First-principles data

Calculations on a (100)-oriented slab of Ge1 Te1 (approximately 12 Å thick, with Cd on the outermost Ge sites) with PBEsol yield a density of states within about 0.2 eV of the Fermi level of 0.344 states/eV per atom.

Calculations on the (111) surface of MgZr3 (space group Pm-3m) (7.7 Å film) with PW91 yield a density of states within about 0.2 eV of the Fermi level of 1.641 states/eV per atom.

Calculations on tetragonal Fe1 Mn1 O2 (space group I41/amd, #141) with PBE yield a density of states within about 0.2 eV of the Fermi level of 0.704 states/eV per atom, a spin polarisation near the Fermi level of -45.49 % and a largest spin moment on one atom of 4.136 μB.

With r²SCAN, we obtain for hexagonal Ca1 In2 (space group P63/mmc, #194) a density of states within about 0.2 eV of the Fermi level of 0.128 states/eV per atom.

With PW91, we obtain for the (10-10) surface plane of hexagonal C8 Rb1 (space group P6/mmm, #191) (12.8 Å slab) a density of states within about 0.2 eV of the Fermi level of 0.470 states/eV per atom.

With PBEsol, we obtain for the (10-10) surface plane of rhombohedral Ni1 Pd1 (space group R-3m, #166) (5.4 Å slab) a density of states within about 0.2 eV of the Fermi level of 1.672 states/eV per atom, a spin polarisation near the Fermi level of -74.07 % and a largest spin moment on one atom of 0.938 μB.

With PBEsol, we obtain for a (10-10)-oriented slab of Cr1 Pd1 Sb2 (approximately 7 Å thick, with Si on the outermost Sb sites) a density of states within about 0.2 eV of the Fermi level of 0.612 states/eV per atom, a spin polarisation near the Fermi level of 1.26 % and a largest spin moment on one atom of 2.928 μB.

With LDA, we obtain for hexagonal C2 Nb1 Ta1 (space group P-6m2, #187) a density of states within about 0.2 eV of the Fermi level of 0.435 states/eV per atom and a mean Fermi velocity of 6.191 10⁵ m/s.